DFT results

Si(111) terminated with 1 ML F (one per top Si atom) and carrying an extra 10.4 F/nm², reaction HF(g) → F(surface) + 1/2 H2(g), surface unit cell of 1.15 nm² | HSE06//r2SCAN+rVV10 (remark: r2SCAN+rVV10 missed its lab check on metals; a rebuilt layer, which a real surface needn't reach) | mean reaction energy (from zero up to this coverage) -1.01 eV